| crystal | symmetry | case | theory | remark | vacancy trapping energy of interstitial carbon neglecting zero-point energy (positive when trapping is favorable) [eV] | C–vacancy binding energy (relative to interstitial C, positive for attraction, with r2SCAN ZPE correction) [eV] |
|---|---|---|---|---|---|---|
| nickel monosilicide (NiSi) | Pnma | carbon trapped by the silicon vacancy, C adjacent to 5 Ni | PBEsol on rescaled r²SCAN geometries | not checked against measurements | 1.75 | 1.79 |